{"compound": "BiSb3Te6", "space_group": "Pm", "method": "DFT (LDA)", "remark": "doubtful: it includes the strain energy of another functional's geometry", "energy of mixing ΔE_mix (reference states: Bi2Te3 and Sb2Te3, both in space group R-3m) [meV per atom]": 1.519}